Within r²SCAN, NbNiGe (Pnma) is found to have a formation energy of -0.53 eV per atom.
The (100) facet of K₃F₂Br (Immm, #71) (slab thickness = 8.5 Å) was studied in HSEsol, where its computed band gap equals 4.87 eV.
Within PBEsol, the (11-20) surface of InScO3 (R3m) (5.1 Å film) is found to have a surface energy of 1.26 J/m².
Within PBEsol, Cl substituting for Se (next to 2 Ga and 2 In) in In3Ga3Se8 (R-3m) (1 in 16) is found to have a density of states within about 0.4 eV of the Fermi level of 0.308 states/eV per atom.